First-principles data

* Cl-terminated Si(111) with one Cl per top-layer Si atom, etch step (*Si)2SiCl2 + Cl(g) → (*Si)SiCl3 + *Si• (Cl• breaking the Si-Si back bond; once the site has reacted with 1 Cl2), simulation cell with a 1.15 nm² cross-section parallel to the surface: rev-vdW-DF2//r2SCAN+rVV10 (remark: not checked against measurements; an adsorbed atom starts beneath the surface; includes the strain of a crowded layer; its electronic state is in doubt; other bonds change too; without the halogen atom's spin-orbit coupling) energy of reaction, separated reactants to product -2.66 eV
* amorphous SiO2 with 4.1 OH per nm², reaction O-[C3H9Si]* + InMe3 → O-InMe2* + [C3H9Si]Me (InMe3 = trimethylindium) at a full inhibitor layer of (dimethylamino)trimethylsilane (bound by SiMe3(NMe2) + H* → SiC3H9* + C2H7N; 2.8 per nm²), 1.45 nm² cell: r2SCAN+rVV10 (remark: one patch of a glass that a learned potential made; the slab has a lower form) length of the reacting Si–C bond in the transition-state structure 2.35 angstrom, length of the reacting In–O bond in the transition-state structure 2.42 angstrom, length of the reacting Si–O bond in the transition-state structure 1.93 angstrom, length of the reacting In–C bond in the transition-state structure 2.33 angstrom